Q: What does r2SCAN+rVV10 give for a SnS-type SnGeSSe monolayer with Ge and Se on top and Sn and S on the bottom (initialized with a polar distortion and relaxed) (remark: not checked against measurements)?
A: The in-plane lattice constant along armchair is 4.495 angstrom, the length of the zigzag lattice vector is 3.870 angstrom, the thickness measured from the bottom atomic plane to the top atomic plane is 2.75 angstrom, the polar displacement of the metal atoms along the armchair direction is 0.508 angstrom, the in-plane 2D polarization is 422 pC/m and the electrostatic potential difference (top vacuum minus bottom vacuum) is -0.420 V.